We ran HSE06 on the C–vacancy pair in diamond-cubic Ge [Fd-3m, no. 227] (at the measured lattice, charge -3, spin 1/2, about Cs symmetry, nucleus: Ge with 4 Ge at 2.45 to 2.46 Å, 5.8 Å from the atom with the most spin, mean of 2 alike) (remark: the isotropic part lacks core polarization) and found that its ⁷³Ge principal hyperfine coupling constant of smallest magnitude is -0.99 MHz, its ⁷³Ge hyperfine principal value A_2 (ordered by magnitude) is -1.23 MHz and its principal ⁷³Ge HFCC of greatest magnitude is -4.11 MHz.
We ran HSE06 on an Ag-for-Si substitution in zinc-blende SiGe (an ordered alloy, charge -1, spin 1, about C3v symmetry, nucleus: Ge with 3 Si at 2.36 to 2.37 Å and 1 Ag at 2.44 Å, 2.44 Å from the atom with the most spin) (remark: the ground state is unsure; rough, as it's sensitive to the k-mesh; the isotropic part lacks core polarization) and found that its ⁷³Ge principal hyperfine coupling constant of smallest magnitude is 6.46 MHz, its ⁷³Ge hyperfine principal value A_2 (ordered by magnitude) is 6.46 MHz and its principal ⁷³Ge HFCC of greatest magnitude is 6.96 MHz.
When the complex formed by a F-for-O substitution and an Al-for-Ge substitution in alpha-quartz GeO2 [P3121, no. 152] (charge -1, spin 1/2, about C1 symmetry, nucleus: Ge with 3 O at 1.79 Å, with the most spin) is calculated with HSE06 (remark: this charge is never the stable one; the isotropic part lacks core polarization), the ⁷³Ge principal hyperfine coupling constant of smallest magnitude is -844 MHz, the ⁷³Ge hyperfine principal value A_2 (ordered by magnitude) is -845 MHz and the principal ⁷³Ge HFCC of greatest magnitude is -896 MHz.
We ran HSE06 on the complex formed by a Ge-for-Al substitution and a Ca-for-Al substitution in sapphire (Al2O3) (charge +2, spin 1, about C1 symmetry, nucleus: Ge with 6 O at 1.87 to 1.93 Å, part of the defect, 5.3 Å from the atom with the most spin) (remark: the isotropic part lacks core polarization) and found that its ⁷³Ge principal hyperfine coupling constant of smallest magnitude is 0.09 MHz, its ⁷³Ge hyperfine principal value A_2 (ordered by magnitude) is 0.12 MHz and its principal ⁷³Ge HFCC of greatest magnitude is 0.15 MHz.